First-principles data

At the PBE+D3(BJ) level, the P_Te defect (site 4 of 4) in ordered W₀.₅Mo₀.₅Te₂ (P2₁/m) (3.12% P) shows a lattice parameter a of 6.291 Å, a unit-cell edge length b of 3.470 Å, a c of 13.42 Å, an average distance from the dopant site to its 3 nearest neighbors of 2.467 Å and a change in average atomic volume of -0.364 %.